Calculated properties

## Ca<sub>4</sub>Gd<sub>2</sub>Mg<sub>3</sub> (space group I4/mmm, #139)
GGA-PBE results
ΔH<sub>f</sub>: -0.06 eV per atom

## KMnO2 (space group C2/m)
r²SCAN+U results
largest site-resolved magnetic moment: 3.33 μ_B
spontaneous magnetization: 0.00 T
energy gain of the FM state over the most stable alternative spin configuration: -41 meV per magnetic atom

## KMgBr<sub>3</sub> (space group Pm-3m, #221)
G0W0 with the Bethe-Salpeter equation (from r²SCAN) results
lowest direct exciton energy (G0W0+BSE): 5.84 eV
calculated exciton binding energy included in the optical gap: 0.50 eV

## LaIr5 (space group P6/mmm)
r2SCAN meta-GGA results
total magnetic moment per atom: 0.00 Bohr magnetons per atom

## KClO<sub>4</sub> (space group I4<sub>1</sub>/a, #88)
GGA-PBE results
mass per unit volume: 2.35 g/cm^3
E<sub>coh</sub>: 3.08 eV per atom
measured: KClO4 (Pnma): density = 2520 kg/m³ (298 K)

## AgMn<sub>3</sub>O<sub>6</sub> (space group P2/m, #10)
r²SCAN+U results
mass per unit volume: 4.43 g/cm^3
energy above the convex hull of competing phases: 78 meV atom⁻¹

## YSb<sub>3</sub>F<sub>12</sub> (space group Cm, #8)
HSE06 hybrid DFT results
calculated band-gap energy: 5.93 eV

## Ta<sub>4</sub>V<sub>8</sub>H<sub>5</sub> (space group P-6m2, #187)
r2SCAN meta-GGA results
calculated band-gap energy: 0.00 eV